Simulation summary

Ca₄CuZn₃ intermetallic (space group Pmm2) / r2SCAN / average QTAIM atomic volume of Ca 16.9 Å3 / average QTAIM atomic volume of Cu 33.0 Å3 / average QTAIM atomic volume of Zn 34.7 Å3
potassium hexafluorotechnetate(IV) (space group P4₂/mnm) / r2SCAN / hull distance 32 meV/atom / energy of cohesion 4.30 eV atom⁻¹ / D_calc 2.87 g/cc